DFT results

| Crystal | Space group | Theory | Average volume per atom [Å^3/atom] |
|---|---|---|---|
| Pb₂PtI₆ | P2₁/c, #14 | r2SCAN meta-GGA | 37.8 |